Within rev-vdW-DF2, cyclo[C(CH(CH$_{3}$)$_{2}$)CH(O)CHC(CH$_{3}$)CHCH]_ad + O_ad → cyclo[C(CH(CH$_{3}$)$_{2}$)CH(O)CHC(CH$_{2}$)CHCH]_ad + OH_ad on the (0001) surface of Ru (remark: this method missed its lab check) is found to have an activation barrier with respect to the separately adsorbed reactants of 1.25 eV.
the H-transfer step H$_{2}$O$_{2}$(ad) + hfac(ad) → OOH(ad) + hfacH(ad) on the (111) facet of Ir (Hhfac: hexafluoroacetylacetone (enol), hfac: hexafluoroacetylacetonate) was studied in rev-vdW-DF2 (remark: this method missed its lab check; a lower minimum lies just before the saddle; the top lies below the separated reactants or products), where its activation barrier with respect to the separately adsorbed reactants equals -0.09 eV.